Simulation summary

DFT (r2SCAN) gives amorphous Al60Ti40 (begun with parallel moments) (remark: a learned potential made the glass) a net magnetic moment of 0.06 μB/atom.